Computed values

[r²SCAN] Heusler ScPd2In in Fm-3m, (110) surface: surface energy = 1.26 J/m2
[r²SCAN] InZn3AgS5 in #1: density = 4.48 g/cm³, energy above competing phases = 15 meV/atom, cohesive energy = 3.24 eV/atom
[r2SCAN+U ΔSCF, scaled to measurement] Gd2SCl4 in #15: estimated energy of Ce³⁺'s lowest 4f-5d absorption = 3.38 eV
[r²SCAN] V6C5 in #151: bulk modulus = 251 GPa
[r²SCAN] TaVCo in Amm2, (101) surface: surface energy = 3.05 J/m2
[r²SCAN] ZnBa in #221, (321) face: work function = 2.23 eV
[r²SCAN] Rh5Fe11 in #123, (102) face: surface energy = 2.56 J/m2
[r2SCAN+rVV10] Sn3BaS4 in #6: energy of formation = -1.00 eV/atom
[r2SCAN+U (on a learned potential's structures, which DFT didn't relax again where its forces were small, with any size correction from that potential's own relaxations)] NiGeB2O6 in #148, ion: O, by: vacancy, directions: 1: migration barrier for O by vacancies along the easiest path = 1.34 eV
[HSE] CdCu2GeTe2Se2 in #42: theoretical band gap = 0.61 eV
[r2SCAN+rVV10] ZnEu2Sr in #63: volume = 36.4 Å³/atom
[r²SCAN] Nb2PdAl3 in P63/mmc, (10-10) surface: work function = 4.07 eV